Computed values

Compound; Case; Functional; Remark; Result
uncovered GaSb (110) crystal face; "etch step *SbH2 + *SbH → *Sb + SbH3(g) (SbH3 forming from SbH2 and a neighbouring SbH; once the site has reacted with 3 HCl), cell area 1.58 nm²"; r2SCAN+rVV10; "not checked against measurements; the initial surface may have a lower form; the path doesn't form the gaseous product"; reaction barrier height 1.48 eV
ferroelectric orthorhombic HfO2; substitutional carbon impurity at the oxygen site paired with a substitutional fluorine impurity at the oxygen site, charge 0, spin 1/2, on the O site with 3 Hf at a mean 2.10 Å and the O site with 4 Hf at a mean 2.18 Å, about C1 symmetry, nucleus: F with 3 Hf at 2.19 to 2.29 Å and 1 O at 2.44 Å, part of the defect, 2.79 Å from the atom with the most spin; r2SCAN on HSE06 geometries; "this charge is never the stable one; the electron may be partly the host's own; in a test radical the isotropic part was over 25% off the all-electron value"; "isotropic part of the fluorine-19 hyperfine coupling -6.78 MHz; ¹⁹F dipolar hyperfine coupling T (A∥ = A_iso + 2T) 3.15 MHz"
amorphous indium gallium zinc oxide with an atomic ratio of In:Ga:Zn = 1:3:2; "Zn atom (bonded to 4 O; 3.36 Å from the defect) at interstitial H (charge -1; as H on metal; nearest metals Ga at 1.8 Å, In at 1.9 Å, Ga at 3.1 Å, Ga at 3.3 Å and Ga at 3.3 Å)"; r²SCAN; "not checked against measurements; a learned potential made the glass; usually not the lowest form at this charge; includes a lasting rearrangement of the glass; without the cell's charged background, about 0.2 eV higher per unit of positive charge; with the core hole its sign may differ"; "initial-state chemical shift of the Zn 1s binding energy from its mean in the defect-free film 0.29 eV; initial-state Zn 1s core-level binding energy shift relative to the same atom in the defect-free structure -0.04 eV"
Ta–O bond cleavage in TaO(OH)2-OTaO(OH)2 (a cluster model of Ta2O5) by HF in aqueous solution; extra explicit waters: 6, etchant: 1 M, path: new group binds to the metal first; ωB97M-V/C-PCM//B3LYP-D4; "this method missed its lab check; includes the metal's uptake of water; the metal may hold too few waters; forms with a further bridge, which can be much lower, were left out"; "ΔG(separated reactants → reactant complex) at 25 °C -152.7 kJ/mol; G_rel of the 1st TS (Ta–F formation with 2-fold H transfer, 25 °C, separated reactants as reference) -119.1 kJ/mol; relative free energy ΔG of IM1 at 25 °C (bond still intact, new ligand other than water at the metal centre, separated reactants taken as zero) -198.5 kJ/mol; Gibbs free energy of the second transition state (H transfer) relative to the separated reactants at 25 °C -139.0 kJ/mol; Gibbs free energy change at 25 °C from the separated reactants to the second intermediate, with the bond intact and a new non-water ligand on the metal center -164.1 kJ/mol; G_rel of the 3rd TS (Ta-O bond-breaking step, T = 25 °C, zero at isolated reactants) -122.4 kJ/mol"
clean InAs(111)B-2×2; reaction Si2H6(g) → SiH3* + SiH3* (dissociative adsorption) at two atoms of one trimer (bare As and bare As), 1.92 nm² cell; r2SCAN+rVV10; this method missed its lab check on barriers; "forward reaction barrier from the adsorbed state 1.89 eV; TS energy vs. separated reactants 1.49 eV; reverse barrier height Eb,rev 2.04 eV; overall energy barrier (largest rise from any state to a later one) 1.89 eV"
reaction Ni(CH3CH(CH2)CH3)Cl* → Ni(CH3C(CH2)CH3)Cl* + H* on Al-terminated NiAl(100); -; r2SCAN+rVV10//rev-vdW-DF2; "this method puts whole depositions too far uphill; a bond is so stretched that an adsorbate may be little more than its pieces"; reaction energy for separately adsorbed reactants and products -0.28 eV
α-cristobalite SiO2(101) with 4.9 NH2 per nm²; "etch step (*O)2SiF2 + HF(g) + NH3(g) → (*O)SiF3 + *OH + NH3(g) (HF breaking the Si-O back bond, with NH3 as the proton's relay; once the site has reacted with 1 HF), 1.63 nm² cell"; HSE06-D3(BJ)//r2SCAN+rVV10; the surface is metastable, as it has a lower form; "calculated electronic band gap of the thin slab prior to the step, with surface states included 6.05 eV; highest occupied level of the slab relative to the vacuum level before reaction -6.88 eV; E_LUMO − E_vac of the slab before reaction -0.83 eV"
cubic In2O3; substitutional scandium impurity at the indium site, C2 site of the In sublattice, net charge +2, 1x10^20 defects per cm^3, ignoring scattering by free electrons and holes; r2SCAN + T-matrix and Boltzmann transport; "this method missed its lab check on dopants that give free carriers; the defect's scattering is probably a little low"; "lattice thermal conductivity κL at 200 K 18.8 W/mK; lattice thermal conductivity κL at 400 K 8.78 W/mK; lattice thermal conductivity κL at 600 K 5.97 W/mK"
diffusion of the pair of substitutional Cu and a vacancy on Al sites along the Σ5 (310)[001] symmetric tilt grain boundary in L12 Al3Sc; -; RPBE; not checked against measurements; E_seg relative to the same defect in bulk Al3Sc (negative = bound) -1.45 eV
layered hexagonal (held flat) GaN with Zn on 16.7% of the cation sites and Zr on 16.7% of the cation sites; clamped to the wurtzite phase's (0001) plane at -2% biaxial strain, one quasi-random Ga32Zn8Zr8N48 cell; r2SCAN+rVV10; -; "mean Bader net atomic charge on gallium 1.66 e; mean Bader net atomic charge on zinc 1.08 e; mean Bader net atomic charge on zirconium 2.31 e; mean Bader net atomic charge on nitrogen -1.68 e"
amorphous In-Zn oxide (In:Zn = 2:1); "O atom (bonded to 3 In and 1 Zn; 2.70 Å from the defect) at an O vacancy holding two H (charge 0; as two H on metals; the missing O was bonded to 4 In; nearest metals In at 1.7 Å, In at 2.4 Å, In at 2.4 Å, In at 2.8 Å and Zn at 3.7 Å)"; HSE06 on r2SCAN geometries; "such values missed their lab check; a learned potential made the glass; includes a lasting rearrangement of the glass; the sign means little, as η is near 1"; C_Q (e²qQ/h) of ¹⁷O -2.10 MHz
Si monomer on Cu(110); -; r2SCAN+rVV10; -; "d_min(adatom–Cu) at the lowest-energy adsorption site 2.34 Å; zad − z_top(clean) at the lowest-energy site 1.04 Å; Bader charge in the most favourable adsorption site 0.11 e; absolute value of the Hirshfeld-projected spin moment on the adatom, most stable site 0.00 μ_B"
amorphous Al2O3 (bare surface); one impact of a neutral 35 eV Ar atom, incident along the normal, aimed at a point 0.1 Å from the middle of the widest gap between the top atoms, trajectory axis 0.60 Å from O sitting 1.6 Å below the top and 1.78 Å from Al sitting 1.7 Å below the top, slab temperature 0 K; PBEsol on r2SCAN geometries; "not checked against measurements; one trajectory, not a mean; a learned potential made the glass"; permanent energy change of the relaxed substrate and any sputtered or scattered species at rest, referenced to the unbombarded substrate and free projectile 1.75 eV
near-interface iron interstitial in SiO2/Si(001) model 2; interface 1, 1.5 Å deep in Si, 4 bonded O neighbours when charged +2, 6 bonded Si when charged -2; r²SCAN; "one site in one model; one charge is only metastable; includes a wider rearrangement of the stack; its rebonding leaves an atom further out short of a bond; the defect moves or rebonds away from this site"; -1/-2 trap level above the silicon valence band edge 1.34 eV
oxidative attack of aqueous HO2⁻ on the Si–Ge bond of the Si(GeH3)(OH)2–GeH3 cluster model of SiGe; explicit solvation by 4 extra waters, 1 molar etchant, oxidation in more than one elementary step; ωB97M-V/C-PCM//B3LYP-D4; this method missed its lab check; "ΔG(separated reactants → reactant complex) at 25 °C -23.0 kJ/mol; free energy of the Si–O bond-forming transition state TS1 relative to the isolated reactants at 25 °C 12.9 kJ/mol; Gibbs energy of the addition intermediate at 25 °C measured from the isolated reactants -25.4 kJ/mol; G(TS2) − G(separated reactants) at 25 °C (TS2: Ge–O formation, Si–Ge and O–O cleavage, H transfer) 1.1 kJ/mol; G(product complex) − G(separated reactants) at 25 °C -488.6 kJ/mol"
PtSSe-on-GaS heterobilayer in the AbbA BcA stacking, PtSSe planes S-Pt-Se bottom to top; sites labeled bottom to top, uppercase for anions and lowercase for cations, strained to the same lattice parameter; HSE06 on r2SCAN+rVV10 geometries; not checked against measurements; "VBM relative to the vacuum level above (at 0.23 of the way from Γ to K) -5.736 eV; contribution of layer 1 from the bottom to the valence band maximum 47 %; contribution of layer 2 from the bottom to the valence band maximum 53 %; conduction-band minimum E_CBM at fractional position 0.46 along Γ→M, with the vacuum level above set to zero -3.850 eV; wavefunction weight on layer 1 from the bottom at the conduction band edge Ec 3 %; wavefunction weight on layer 2 from the bottom at the conduction band edge Ec 97 %"